{"formula": "GeSi3", "sg": "P3m1", "case": "+0.8% biaxial strain in the (0001) plane", "xc": "PET-OMat-S (machine-learned potential)", "mean lattice thermal conductivity at 300 K [W/(m K)]": 61.95, "lattice thermal conductivity across the c axis at 300 K [W/(m K)]": 68.79, "lattice thermal conductivity along the c axis at 300 K [W/(m K)]": 48.27, "mean lattice thermal conductivity at 300 K with a single isotope of each element [W/(m K)]": 69.33, "expt.": "Si0.75Ge0.25 (alloy, amorphous): thermal conductivity = 0.76 W/(m K) (298 K, sputtered film, out-of-plane), thermal conductivity = 0.76 W/(m K) (298 K, cross-plane, sputtered film)"}
{"formula": "ZnSe", "case": "1 GPa", "xc": "PET-OMat-S (machine-learned potential)", "mean lattice thermal conductivity at 300 K [W/(m K)]": 17.48, "mean lattice thermal conductivity at 300 K with a single isotope of each element [W/(m K)]": 18.38, "expt.": "ZnSe (F-43m) at ambient pressure: thermal conductivity = 18 W/(m K) (polycrystal, CVD)"}
{"formula": "cubic CdS", "sg": "F-43m, no. 216", "case": "+2.4% (001) biaxial strain", "xc": "PET-OMAD-S (machine-learned potential)", "mean lattice thermal conductivity at 300 K [W/(m K)]": 17.92, "lattice thermal conductivity across the c axis at 300 K [W/(m K)]": 18.61, "lattice thermal conductivity along the c axis at 300 K [W/(m K)]": 16.53, "mean lattice thermal conductivity at 300 K with a single isotope of each element [W/(m K)]": 18.90, "expt.": "CdS (phase not stated): thermal conductivity = 20 W/(m K) (along c, 300 K, impurities at least 1e16 cm-3); unstrained CdS (P63mc): thermal conductivity = 20 W/(m K) (300 K, approximate); unstrained CdS (greenockite, P63mc): thermal conductivity = 14 W/(m K) (in the basal plane)"}
{"formula": "MgCd2S3", "sg": "I-4m2, no. 119", "xc": "PET-OMat-S (machine-learned potential)", "mean lattice thermal conductivity at 300 K [W/(m K)]": 9.695, "lattice thermal conductivity across the c axis at 300 K [W/(m K)]": 10.58, "mean lattice thermal conductivity at 300 K with a single isotope of each element [W/(m K)]": 9.964}
{"formula": "LiZnP", "sg": "F-43m", "case": "-1.5% uniaxial strain along [001]", "xc": "DFT (PBEsol)", "remark": "doubtful", "mean lattice thermal conductivity at 300 K [W/(m K)]": 10.17, "lattice thermal conductivity along the c axis at 300 K [W/(m K)]": 10.11, "mean lattice thermal conductivity at 300 K with a single isotope of each element [W/(m K)]": 10.39}
{"formula": "α-AlF3", "sg": "R-3c", "xc": "DFT (PBEsol)", "mean lattice thermal conductivity at 300 K [W/(m K)]": 16.50, "lattice thermal conductivity across the c axis at 300 K [W/(m K)]": 14.65, "lattice thermal conductivity along the c axis at 300 K [W/(m K)]": 20.18, "mean lattice thermal conductivity at 300 K with a single isotope of each element [W/(m K)]": 16.50, "expt.": "AlF3 (phase not stated): thermal conductivity = 0.31 W/(m K) (cross-plane, 0.194-0.544 um film on sapphire)"}
{"formula": "Li2O", "sg": "Fm-3m", "case": "+2.4% biaxial strain in the (111) plane", "xc": "DFT (PBEsol)", "remark": "doubtful", "mean lattice thermal conductivity at 300 K [W/(m K)]": 15.32, "lattice thermal conductivity across the c axis at 300 K [W/(m K)]": 14.24, "lattice thermal conductivity along the c axis at 300 K [W/(m K)]": 17.47, "mean lattice thermal conductivity at 300 K with a single isotope of each element [W/(m K)]": 15.66}
{"formula": "MgHgS2", "sg": "P-4m2", "xc": "PET-MAD-S 1.6 (machine-learned potential)", "remark": "doubtful", "mean lattice thermal conductivity at 300 K [W/(m K)]": 2.569, "lattice thermal conductivity across the c axis at 300 K [W/(m K)]": 3.221, "lattice thermal conductivity along the c axis at 300 K [W/(m K)]": 1.266, "mean lattice thermal conductivity at 300 K with a single isotope of each element [W/(m K)]": 2.617}
{"formula": "ZnO", "sg": "F-43m", "case": "+1.5% biaxial strain in the (111) plane", "xc": "PET-OMAD-S (machine-learned potential)", "mean lattice thermal conductivity at 300 K [W/(m K)]": 51.02, "lattice thermal conductivity across the c axis at 300 K [W/(m K)]": 53.23, "lattice thermal conductivity along the c axis at 300 K [W/(m K)]": 46.60, "mean lattice thermal conductivity at 300 K with a single isotope of each element [W/(m K)]": 55.77, "expt.": "unstrained ZnO (P63mc): thermal conductivity = 54 W/(m K) (single crystal, along c, 300 K); unstrained ZnO (wurtzite, P63mc): thermal conductivity = 60 W/(m K) (300 K), thermal conductivity = 60 W/(m K) (in the basal plane)"}
{"formula": "LiBGeO4", "sg": "I-4", "case": "at 6 GPa", "xc": "PET-OMAD-S (machine-learned potential)", "mean lattice thermal conductivity at 300 K [W/(m K)]": 20.94, "lattice thermal conductivity across the c axis at 300 K [W/(m K)]": 20.82, "lattice thermal conductivity along the c axis at 300 K [W/(m K)]": 21.19, "mean lattice thermal conductivity at 300 K with a single isotope of each element [W/(m K)]": 21.75}
{"formula": "rock-salt SrTe", "sg": "Fm-3m", "case": "at 2 GPa", "xc": "DFT (PBEsol)", "mean lattice thermal conductivity at 300 K [W/(m K)]": 12.56, "mean lattice thermal conductivity at 300 K with a single isotope of each element [W/(m K)]": 12.96}
{"formula": "CdHgS2", "sg": "P3m1, no. 156", "case": "2 GPa", "xc": "PET-OMAD-S (machine-learned potential)", "mean lattice thermal conductivity at 300 K [W/(m K)]": 1.443, "lattice thermal conductivity across the c axis at 300 K [W/(m K)]": 1.590, "lattice thermal conductivity along the c axis at 300 K [W/(m K)]": 1.150, "mean lattice thermal conductivity at 300 K with a single isotope of each element [W/(m K)]": 1.458}